| crystal | space group | system | functional | remark | result |
|---|---|---|---|---|---|
| WRuN | P4/nmm, #129 | - | vdW-DF | - | DOS near E<sub>F</sub> (about ±0.2 eV) 0.714 states/eV per atom |
| SbAlN<sub>2</sub> | R-3m, #166 | - | BLYP | - | DOS near E<sub>F</sub> (about ±0.2 eV) 0.125 states/eV per atom |
| B2 CoAl | Pm-3m | - | PBEsol | - | DOS near E<sub>F</sub> (about ±0.2 eV) 0.405 states/eV per atom; mean Fermi speed 3.076 10⁵ m/s; ħω_p (directional average) 4.031 eV; direction-averaged ρλ 17.09 10⁻¹⁶ Ω m²; intraband plasma frequency ω<sub>p</sub> (E ∥ ab) 3.992 eV; ω<sub>p</sub> ∥ c 4.006 eV |
| FeB-type titanium monosilicide | - | - | LDA | - | DOS near E<sub>F</sub> (about ±0.2 eV) 0.291 states/eV per atom |
| hcp hafnium metal | - | - | optB86b-vdW | - | DOS near E<sub>F</sub> (about ±0.2 eV) 0.792 states/eV per atom; mean Fermi speed 3.584 10⁵ m/s; ħω_p (directional average) 4.224 eV; intraband plasma frequency ω<sub>p</sub> (E ∥ ab) 4.140 eV; ω<sub>p</sub> ∥ c 4.388 eV; direction-averaged ρλ 13.66 10⁻¹⁶ Ω m² |
| gamma''-NbNi3 | I4/mmm | - | revTPSS | - | DOS near E<sub>F</sub> (about ±0.2 eV) 0.409 states/eV per atom; mean Fermi speed 4.094 10⁵ m/s |
| AlAg | P4/nmm, #129 | - | SCAN | - | DOS near E<sub>F</sub> (about ±0.2 eV) 0.367 states/eV per atom; mean Fermi speed 9.168 10⁵ m/s |
| gray antimony (Sb) | - | 1 GPa | PBE+D3(BJ) | doubtful | DOS near E<sub>F</sub> (about ±0.2 eV) 0.092 states/eV per atom |
| β-W-type Nb<sub>3</sub>In | - | - | SCAN | - | DOS near E<sub>F</sub> (about ±0.2 eV) 1.443 states/eV per atom |
| Heusler ZrNi<sub>2</sub>In | - | - | SCAN | - | DOS near E<sub>F</sub> (about ±0.2 eV) 0.749 states/eV per atom; mean Fermi speed 3.508 10⁵ m/s |
| B11 TiAg | - | - | PBEsol | - | DOS near E<sub>F</sub> (about ±0.2 eV) 0.458 states/eV per atom; mean Fermi speed 3.985 10⁵ m/s; ħω_p (directional average) 4.310 eV; intraband plasma frequency ω<sub>p</sub> (E ∥ ab) 4.678 eV; ω<sub>p</sub> ∥ c 3.457 eV; direction-averaged ρλ 17.55 10⁻¹⁶ Ω m² |
| iridium dioxide (IrO<sub>2</sub>) | P4<sub>2</sub>/mnm, #136 | biaxially strained by +2.4% in the (001) plane | PW91 | - | DOS near E<sub>F</sub> (about ±0.2 eV) 0.511 states/eV per atom |
| TiTaAl2 | I4/mmm | - | r2SCAN | - | DOS near E<sub>F</sub> (about ±0.2 eV) 0.545 states/eV per atom; mean Fermi speed 4.795 10⁵ m/s; ħω_p (directional average) 4.985 eV; intraband plasma frequency ω<sub>p</sub> (E ∥ ab) 4.982 eV; ω<sub>p</sub> ∥ c 4.990 eV; direction-averaged ρλ 11.16 10⁻¹⁶ Ω m² |
| RuCu<sub>2</sub>Al | F-43m, #216 | - | PBEsol | doubtful | DOS near E<sub>F</sub> (about ±0.2 eV) 0.365 states/eV per atom |
| TiAl3-type InPd<sub>3</sub> | I4/mmm, #139 | - | PBE | - | DOS near E<sub>F</sub> (about ±0.2 eV) 0.427 states/eV per atom; mean Fermi speed 6.177 10⁵ m/s |
| NiAs-type nickel monotelluride | P6<sub>3</sub>/mmc, #194 | - | r2SCAN+rVV10 | - | DOS near E<sub>F</sub> (about ±0.2 eV) 0.585 states/eV per atom; mean Fermi speed 4.972 10⁵ m/s |